DFT-r2SCAN gives MgCdHgTe3 (Cm) a mean electron mass of 0.10 m_e.